Calculated properties

Q: What does RPBE + dilute-defect thermodynamics give for an added W atom in W5Si3 in I4/mcm (having taken the site of one Si, which it pushed off) (remark: not checked against measurements; may not be converged with the cell's size)?
A: The low-temperature effective formation energy at exact stoichiometry is 5.09 eV.